With RPBE, we obtain for Va$_\text{Ti}$-mediated Ru$_\text{Ti}$ diffusion in C54-TiSi$_2$ (path: the lowest for long-range travel along one line) (remark: a rival form or path lies close; not checked against measurements) a lowest principal value of the migration dipole tensor, P$_{saddle}$ − ⟨P$_{ground}$⟩ with the ground state averaged over its orientations (positive when it dilates the lattice) of -0.7 eV, a second-largest eigenvalue of the migration dipole tensor P$_{sad}$ − ⟨P$_{gs}$⟩, ground state averaged over its orientations, positive sign for dilation of 9.4 eV and a largest principal value of the saddle-point elastic dipole tensor relative to the orientationally averaged ground-state dipole tensor (positive for lattice expansion) of 16.7 eV.
Calculations on an O atom (bonded to 1 In, 1 Ga and 1 Zn; 3.66 Å from the defect) at interstitial H (charge -1; as a hydroxyl; nearest metals Ga at 2.3 Å, Zn at 2.4 Å, In at 2.6 Å, Zn at 2.9 Å and In at 3.0 Å) in reduced-density amorphous InGaZnO$_4$ (ρ = 4.75 g cm⁻³) with LAK on r2SCAN geometries (remark: such values missed their lab check; a learned potential made the glass; metals trap two of the electrons, and in HSE06 such forms are almost never as stable as charge +1) yield a nuclear quadrupole coupling constant C_Q of ¹⁷O of 2.86 MHz.
Calculations on D022 Al$_3$Hf (Al3Ti-type structure) with r2SCAN + Boltzmann transport (remark: this method missed its lab check) yield a phonon-limited electrical resistivity along a at 295 K of 9.10 uOhm cm, an electron-phonon resistivity at 295 K along [001] of 9.86 uOhm cm and a direction-averaged phonon-limited resistivity at 295 K of 9.34 uOhm cm.
Calculations on gaseous SeH(OEt)⁺ (doublet, cation of: ethoxohydridoselenium) with ωB97X-D3(BJ) (remark: the ion is at best metastable) yield a Hirshfeld partial charge on selenium of 0.60 e, a Hirshfeld charge of the monatomic H ligand on the Se center of 0.12 e, a net Hirshfeld charge on the ethoxide ligand of 0.27 e, a net Hirshfeld spin population at the Se site of 0.65, a net Hirshfeld spin population at the lone H ligand of the central Se of 0.01 and a sum of Hirshfeld atomic spin populations over the ethoxide ligand of 0.34.
With rev-vdW-DF2, we obtain for an ordered monolayer of the amine C8H19N (R-NH2 → RNH2*, R = octyl) on bare Mo(110) substrate (molecules packed at 4.09 per nm², 2 to a cell) a number of gauche torsions along the tails, N$_g$ of 0 per cell, an avg. no. of bonds to substrate of 1 per molecule and a bond length ⟨r(N_mol–Mo_surf)⟩ of 2.33 Å.
Calculations on MoF$_6$/Si$_{0.5}$Ge$_{0.5}$(100)-p(2×2), bare surface, buckled dimers (molecular adsorption, coverage 0.82 nm⁻²) with HSE06-D3//r2SCAN+rVV10 (remark: the same calculation in r2SCAN+rVV10 missed its lab check; partly dissociated, with a bond stretched by over 18%; the gap nearly closes, so it's sensitive to the cell and method; one random arrangement of the alloy) yield an adsorption energy, defined as E(adsorbate/surface) − E(surface) − E(free adsorbate) of -3.16 eV.
Calculations on a Zn atom (bonded to 4 O; 3.45 Å from the defect) at interstitial H (charge +1; as a hydroxyl; nearest metals In at 2.4 Å, Ga at 2.5 Å, Ga at 2.6 Å, Ga at 2.8 Å and Ga at 3.0 Å) in amorphous multicomponent oxide with In, Ga and Zn cations in a mole ratio of 1:4:1 with DFT-r2SCAN (remark: not checked against measurements; a learned potential made the glass; without the cell's charged background, about 0.2 eV higher per unit of positive charge; with the core hole its sign may differ) yield a Zn 1s BE shift (initial state only) vs. mean Zn BE of the defect-free film of -0.18 eV and an initial-state Zn 1s core-level binding energy shift relative to the same atom in the defect-free structure of 0.13 eV.
With r2SCAN-D4//ωB97X-D3(BJ), we obtain for the gas-phase dissociative electron attachment e⁻ + Ge(dmamp)2 → Ge(dmamp)⁻ (rearranged) + dmamp (dmamp: 1-dimethylamino-2-methyl-2-propoxo) (remark: not checked against measurements) a thermodynamic threshold energy at 0 K of 3.48 eV.